First-principles data

Ni1 S4 Se3 Y8 (space group R-3m)
functional: r2SCAN
plasma frequency ωp: 2.66 eV
Fermi-surface rms average of vF: 4.35 ×10⁵ m/s
λ × ρ0: 35.2 ×10⁻¹⁶ Ω m²
lowest free-carrier plasma energy: 2.48 eV
largest principal plasma frequency: 2.74 eV
product of resistivity and electron mean free path along the most favourable axis: 32.8 ×10⁻¹⁶ Ω m²

Ca1 Sn3 (space group Pm-3m)
functional: r2SCAN
plasma frequency ωp: 5.04 eV
Fermi-surface rms average of vF: 9.67 ×10⁵ m/s
λ × ρ0: 20.3 ×10⁻¹⁶ Ω m²